Computed values

crystal, symmetry, case, functional, remark, result, experimental value
3R-TaS2, R3m, "sheet, 1 layer", WC, -, density of states within about 0.2 eV of the Fermi level 0.747 states/eV per atom, -
AlIr4Mn3, Im-3m, "silicon substitutional on manganese, sublattice concentration 1/12", r2SCAN, doubtful: it includes the strain energy of another functional's geometry, substitution energy -0.94 eV, -
chalcopyrite CuInSe2(110) slab, -, 12.2-Å-thick slab, PBE+D3(BJ), -, calculated smallest direct gap 0.479 eV, "bulk CuInSe2 (chalcopyrite, I-42d): band gap 1.04 eV"
As4In5Sb, I-4m2, -, PBE+D3, doubtful: it includes the strain energy of another functional's geometry, energy of formation -0.22 eV per atom, -
Fe, -, "film with its surfaces parallel to the (001) planes, roughly 9 angstroms thick", LDA (VWN), -, density of states within about 0.2 eV of the Fermi level 0.976 states/eV per atom; spin polarisation near the Fermi level -27.94 %; largest spin moment on one atom 2.650 μB, -
AlAs3Ga2, -, "film with its surfaces parallel to the (11-20) planes, ~8 Å thick ({110} of the parent cubic lattice)", r2SCAN, -, ionization potential 5.41 eV, -
Cs2HI, P4/mbm, -, PET-MAD-S 1.6+D3(BJ) (machine-learned potential), -, shear modulus (Hill average) 6.66 GPa; Young's modulus (Hill average) 16.62 GPa; elastic constant C11 19.08 GPa; elastic constant C12 6.61 GPa; elastic constant C13 5.21 GPa; elastic constant C33 27.58 GPa, -
Bi3S6Sb, -, "tin substitutional on bismuth (site 2 of 3) in a sheet, sublattice concentration 1/6", PBEsol, -, lattice constant a 3.947 Å; lattice constant b 6.833 Å; height between the outermost atoms 6.595 Å; mean distance from the doped site to its 6 nearest neighbours 2.746 Å; change in area per atom -0.637 %, -
C14 Ni3SiW2, -, "neutral tungsten vacancy, 36-atom supercell, elemental reference states", MACE-MPA-0 (machine-learned potential), -, defect formation energy 2.65 eV, -
Al4Ni3(001) slab, C2/m, 13.6-Å-thick slab, PBEsol, -, surface energy 1.63 J/m², -
AgCdSb3, I4mm, "2D form, 3-layer", LDA, -, density of states within about 0.2 eV of the Fermi level 0.444 states/eV per atom, -
Mo2SSe2Te5W2, Cm, "arsenic substitutional on tellurium (site 4 of 5), sublattice concentration 1/10", SevenNet-l3i5 (machine-learned potential), doubtful: it includes the strain energy of another functional's geometry, substitution energy 0.06 eV, -